Calculated properties

Rh [Fm-3m, no. 225], nickel as a solute on the (111) face, vicinal (332) face without reconstruction, 12.3 Å terraces separated by close-packed B ledges (triangular microfacets), one ledge-attached Ni adatom per 8.0 Å of ledge | DFT (PBEsol) | magnetic moment of Ni 0.0 μB